{"compound": "reaction Ir(C2H4)2(Cp)* + H* → Ir(C2H4)2* + CpH* on Ir(111)", "method": "harmonic transition-state theory on r2SCAN+rVV10//rev-vdW-DF2", "remark": "the same calculation in rev-vdW-DF2 missed its lab check on barriers; the path may rise further; only an estimate, as no saddle converged", "common logarithm of the rate constant of the forward reaction in s⁻¹ per site, at 200 °C and unit coverages": 0.9, "common logarithm of the rate constant of the forward reaction in s⁻¹ per site, at 300 °C and unit coverages": 3.1, "common logarithm of the rate constant of the forward reaction in s⁻¹ per site, at 400 °C and unit coverages": 4.6, "log10(k_rev/s⁻¹) at 300 °C, per site at unit coverages": -19.0}